Simulation summary

Crystal, Case, Method, Remark, Result
surface step ScBr₂* + H* → ScBr* + HBr* on the Al/Sc-terminated (111) face of Al₃Sc, -, harmonic transition-state theory on RPBE//rev-vdW-DF2, no saddle was found on the path, "log10 of the forward reaction rate per site in s⁻¹ at unit coverages and 200 °C -13.5; log10 of the forward reaction rate per site in s⁻¹ at unit coverages and 300 °C -8.5; log10 of the forward reaction rate per site in s⁻¹ at unit coverages and 400 °C -5.0; 300 °C reverse rate constant per site at unit coverages, log10(k/s⁻¹) 13.1"
splitting of adsorbed SiH₂Cl into adsorbed SiH₂ and one chlorine adatom on the silicon-terminated (210) face of HfSi (axis lengths b < c < a), -, harmonic transition-state theory on r²SCAN+rVV10//rev-vdW-DF2, the same calculation in rev-vdW-DF2 missed its lab check on barriers, "log10 of the forward rate constant in s⁻¹ at 200 °C 12.3; log10 of the forward rate constant in s⁻¹ at 300 °C 12.4; log10 of the forward rate constant in s⁻¹ at 400 °C 12.4; 300 °C reverse rate constant per site at unit coverages, log10(k/s⁻¹) 8.1"
"decomposition CH₂N* → CH₂* + N* over Ni-terminated δ-Ni₂Si(100), indexed with b < a < c", -, harmonic transition-state theory on optB88-vdW//rev-vdW-DF2, the same calculation in rev-vdW-DF2 missed its lab check on barriers, "log10 of the forward rate constant in s⁻¹ at 200 °C -2.3; log10 of the forward rate constant in s⁻¹ at 300 °C 0.3; log10 of the forward rate constant in s⁻¹ at 400 °C 2.0; 300 °C reverse rate constant per site at unit coverages, log10(k/s⁻¹) 5.4"
the reaction Ti(NH)F4* → TiF4* + NH* on N/Ti-terminated TiN(100), -, harmonic transition-state theory on r²SCAN+rVV10//rev-vdW-DF2, "the same calculation in rev-vdW-DF2 missed its lab check on barriers; the barrier may be too low, as DFT didn't follow the whole path", "log10 of the forward rate constant in s⁻¹ at 200 °C -12.3; log10 of the forward rate constant in s⁻¹ at 300 °C -7.9; log10 of the forward rate constant in s⁻¹ at 400 °C -4.8; 300 °C reverse rate constant per site at unit coverages, log10(k/s⁻¹) 0.0"
decomposition of SiH₄* into SiH₃* and H* over Si-terminated C54 TiSi₂(111) with CH₃CH(CH₃)O preadsorbed at 4.4 × 10¹⁴ cm⁻², in-plane cell area 1.36 nm², harmonic transition-state theory on rev-vdW-DF2, "this method missed its lab check on clean surfaces' barriers; the surface itself rearranges; the layer rearranges into a lower form than its reference; an adsorbed state may be short-lived; it may split as it lands; the layer has a lower arrangement that the search missed; counts from the reactant's rearranged layer; the top may be too high, as its layer is in a higher form than the reactant's; the search may have missed a lower arrangement of the layer", log10 of the forward rate constant in s⁻¹ at 200 °C 3.4; log10 of the forward rate constant in s⁻¹ at 300 °C 4.5; log10 of the forward rate constant in s⁻¹ at 400 °C 5.2
bond cleavage in adsorbed CH₃CH₂C yielding CH₃CHC* + H* on the Mo/Si termination of tetragonal MoSi₂(110), -, harmonic transition-state theory on optB88-vdW//rev-vdW-DF2, the same calculation in rev-vdW-DF2 missed its lab check on barriers, "log10 of the forward rate constant in s⁻¹ at 200 °C 7.1; log10 of the forward rate constant in s⁻¹ at 300 °C 8.0; log10 of the forward rate constant in s⁻¹ at 400 °C 8.7; 300 °C reverse rate constant per site at unit coverages, log10(k/s⁻¹) 9.9"
Langmuir-Hinshelwood step O* + C5H5* → OH* + cyclo[CCHCHCHCH]* on the (111) facet of Rh, -, harmonic transition-state theory on RPBE//rev-vdW-DF2, -, "log10 of the forward reaction rate per site in s⁻¹ at unit coverages and 200 °C -4.0; log10 of the forward reaction rate per site in s⁻¹ at unit coverages and 300 °C -1.0; log10 of the forward reaction rate per site in s⁻¹ at unit coverages and 400 °C 1.2; 300 °C reverse rate constant per site at unit coverages, log10(k/s⁻¹) 7.2"
dissociation of cyclo[C(CC)CHCHC(CO)CHCH]* into cyclo[C(CC)CHCHCCHCH]* and CO* on Ru(10-11), -, harmonic transition-state theory on r²SCAN+rVV10//rev-vdW-DF2, the same calculation in rev-vdW-DF2 missed its lab check on barriers, "log10 of the forward rate constant in s⁻¹ at 200 °C 4.3; log10 of the forward rate constant in s⁻¹ at 300 °C 6.2; log10 of the forward rate constant in s⁻¹ at 400 °C 7.5; 300 °C reverse rate constant per site at unit coverages, log10(k/s⁻¹) 4.4"
the reaction CH2CCHCHCHCHCHCH* → CHCHCHCHCHCHCCH* + H* on Al-terminated θ-CuAl2(001), -, harmonic transition-state theory on optB88-vdW//rev-vdW-DF2, the same calculation in rev-vdW-DF2 missed its lab check on barriers, "log10 of the forward rate constant in s⁻¹ at 200 °C -4.4; log10 of the forward rate constant in s⁻¹ at 300 °C -1.3; log10 of the forward rate constant in s⁻¹ at 400 °C 0.9; 300 °C reverse rate constant per site at unit coverages, log10(k/s⁻¹) -0.3"
reaction Co(tmeda)Cl2* + SiH3* → Co(tmeda)Cl* + SiH3Cl* on Si-terminated CoSi2(111), tmeda: tetramethylethylenediamine, harmonic transition-state theory on rev-vdW-DF2, "this method missed its lab check on barriers; only an estimate, as no saddle converged", "log10 of the forward reaction rate per site in s⁻¹ at unit coverages and 200 °C 10.2; log10 of the forward reaction rate per site in s⁻¹ at unit coverages and 300 °C 10.2; log10 of the forward reaction rate per site in s⁻¹ at unit coverages and 400 °C 10.2; 300 °C reverse rate constant per site at unit coverages, log10(k/s⁻¹) 9.8"
reaction TaCp2* → Ta(Cp)* + (Cp)* on Si-terminated TaSi2(10-12), -, harmonic transition-state theory on RPBE//rev-vdW-DF2, "the surface itself rearranges; the barrier may be far too high, as the path may not begin at the reactant's lowest pose", "log10 of the forward rate constant in s⁻¹ at 200 °C 7.7; log10 of the forward rate constant in s⁻¹ at 300 °C 8.6; log10 of the forward rate constant in s⁻¹ at 400 °C 9.3; 300 °C reverse rate constant per site at unit coverages, log10(k/s⁻¹) -2.8"
surface reaction CH₃CH* → CH₂CH* + H* on the Si-terminated PtSi(011) surface (axes b < a < c), -, harmonic transition-state theory on optB88-vdW//rev-vdW-DF2, the same calculation in rev-vdW-DF2 missed its lab check on barriers, "log10 of the forward rate constant in s⁻¹ at 200 °C 9.8; log10 of the forward rate constant in s⁻¹ at 300 °C 10.4; log10 of the forward rate constant in s⁻¹ at 400 °C 10.7; 300 °C reverse rate constant per site at unit coverages, log10(k/s⁻¹) 3.9"
Ir(111) surface reaction between an adsorbed hfac ligand and CH₃CH₂OH* that produces H(hfac)* and CH₃CH₂O*, "Hhfac: hexafluoroacetylacetone (enol), hfac: hexafluoroacetylacetonate", harmonic transition-state theory on rev-vdW-DF2, this method missed its lab check on barriers; a lower minimum lies just before the saddle, log10 of the forward reaction rate per site in s⁻¹ at unit coverages and 200 °C 11.5; log10 of the forward reaction rate per site in s⁻¹ at unit coverages and 300 °C 11.7; log10 of the forward reaction rate per site in s⁻¹ at unit coverages and 400 °C 11.8
splitting of CHCHCHCHC* into co-products CHCHC* and C₂H₂* on the (321) face of molybdenum, -, harmonic transition-state theory on rev-vdW-DF2, this method missed its lab check on barriers, "log10 of the forward rate constant in s⁻¹ at 200 °C 5.2; log10 of the forward rate constant in s⁻¹ at 300 °C 6.6; log10 of the forward rate constant in s⁻¹ at 400 °C 7.6; 300 °C reverse rate constant per site at unit coverages, log10(k/s⁻¹) 1.3"
the reaction Mo(CH3NCH2)* → Mo* + CH3NCH2* on Mo/N-terminated β-Mo2N(001), -, harmonic transition-state theory on optB88-vdW//rev-vdW-DF2, "the same calculation in rev-vdW-DF2 missed its lab check on barriers; the barrier may be too low, as DFT didn't follow the whole path", "log10 of the forward rate constant in s⁻¹ at 200 °C 7.1; log10 of the forward rate constant in s⁻¹ at 300 °C 8.3; log10 of the forward rate constant in s⁻¹ at 400 °C 9.1; 300 °C reverse rate constant per site at unit coverages, log10(k/s⁻¹) 7.4"
splitting of CH₃C(CH)NC(CH₃)(O)O* into co-products CH₃C(CH)N* and CH₃C(O)O* on the (111) face of copper, -, harmonic transition-state theory on RPBE//rev-vdW-DF2, -, "log10 of the forward rate constant in s⁻¹ at 200 °C 10.2; log10 of the forward rate constant in s⁻¹ at 300 °C 10.7; log10 of the forward rate constant in s⁻¹ at 400 °C 11.1; 300 °C reverse rate constant per site at unit coverages, log10(k/s⁻¹) -1.2"
the reaction AlH3(N(CH3)3)* → AlH3* + N(CH3)3* on Al-terminated RuAl(100), -, harmonic transition-state theory on rev-vdW-DF2, this method missed its lab check on barriers, "log10 of the forward rate constant in s⁻¹ at 200 °C 6.8; log10 of the forward rate constant in s⁻¹ at 300 °C 8.1; log10 of the forward rate constant in s⁻¹ at 400 °C 9.0; 300 °C reverse rate constant per site at unit coverages, log10(k/s⁻¹) 8.3; log10 of the fraction of gas-phase collisions with the surface that lead to reaction at 300 °C 0.0"
the reaction W(C2H5)F3* → WF3* + C2H5* on W(110), -, harmonic transition-state theory on optB88-vdW//rev-vdW-DF2, the same calculation in rev-vdW-DF2 missed its lab check on barriers, "log10 of the forward rate constant in s⁻¹ at 200 °C 7.6; log10 of the forward rate constant in s⁻¹ at 300 °C 8.6; log10 of the forward rate constant in s⁻¹ at 400 °C 9.3; 300 °C reverse rate constant per site at unit coverages, log10(k/s⁻¹) 5.3"
reaction Ni(NO)* → Ni* + NO* on Al/Ni-terminated NiAl(110), -, harmonic transition-state theory on optB88-vdW//rev-vdW-DF2, the same calculation in rev-vdW-DF2 missed its lab check on barriers; an earlier saddle may be higher, "log10 of the forward rate constant in s⁻¹ at 200 °C 4.4; log10 of the forward rate constant in s⁻¹ at 300 °C 5.6; log10 of the forward rate constant in s⁻¹ at 400 °C 6.5; 300 °C reverse rate constant per site at unit coverages, log10(k/s⁻¹) 8.2"
"cleavage of chlorine from surface-bound AlCl₃I, with AlCl₂I and Cl both staying adsorbed, on Al₃Ta(110) terminated by aluminum", -, harmonic transition-state theory on r²SCAN+rVV10//rev-vdW-DF2, the same calculation in rev-vdW-DF2 missed its lab check on barriers, "log10 of the forward rate constant in s⁻¹ at 200 °C 4.4; log10 of the forward rate constant in s⁻¹ at 300 °C 5.9; log10 of the forward rate constant in s⁻¹ at 400 °C 6.9; 300 °C reverse rate constant per site at unit coverages, log10(k/s⁻¹) -1.8"
the reaction CH3N(C)CH3* → CH3N(C)CH2* + H* on Al/Co-terminated CoAl(110), -, harmonic transition-state theory on rev-vdW-DF2, this method missed its lab check on barriers, "log10 of the forward rate constant in s⁻¹ at 200 °C -0.1; log10 of the forward rate constant in s⁻¹ at 300 °C 2.2; log10 of the forward rate constant in s⁻¹ at 400 °C 3.8; 300 °C reverse rate constant per site at unit coverages, log10(k/s⁻¹) 3.8"
Al(acac)I2* → AlI₂* + acac* on the Al/Ir-terminated IrAl(110) surface, acac: acetylacetonate, harmonic transition-state theory on RPBE//rev-vdW-DF2, "the barrier may be far too high, as the path may not begin at the reactant's lowest pose; DFT didn't follow the whole path", "log10 of the forward rate constant in s⁻¹ at 200 °C 2.6; log10 of the forward rate constant in s⁻¹ at 300 °C 4.4; log10 of the forward rate constant in s⁻¹ at 400 °C 5.7; 300 °C reverse rate constant per site at unit coverages, log10(k/s⁻¹) 6.8; log10 of the fraction of gas-phase collisions with the surface that lead to reaction at 300 °C -16.4"
CHCHC* → CHC* + CH* on Al-terminated γ-TiAl(110), -, harmonic transition-state theory on r²SCAN+rVV10//rev-vdW-DF2, the same calculation in rev-vdW-DF2 missed its lab check on barriers; the slab's lower magnetic state isn't used, "log10 of the forward rate constant in s⁻¹ at 200 °C 8.5; log10 of the forward rate constant in s⁻¹ at 300 °C 9.3; log10 of the forward rate constant in s⁻¹ at 400 °C 9.9; 300 °C reverse rate constant per site at unit coverages, log10(k/s⁻¹) 3.8"
splitting of adsorbed SiHI₂ into adsorbed SiI₂ and one hydrogen adatom on the silicon-terminated (210) face of TiSi (axis lengths b < c < a), -, harmonic transition-state theory on r²SCAN+rVV10//rev-vdW-DF2, "the same calculation in rev-vdW-DF2 missed its lab check on barriers; a bond is so stretched that an adsorbate may be little more than its pieces; the barrier may be far too high, as the path may not begin at the reactant's lowest pose", "log10 of the forward rate constant in s⁻¹ at 200 °C 8.9; log10 of the forward rate constant in s⁻¹ at 300 °C 9.7; log10 of the forward rate constant in s⁻¹ at 400 °C 10.3; 300 °C reverse rate constant per site at unit coverages, log10(k/s⁻¹) 10.0"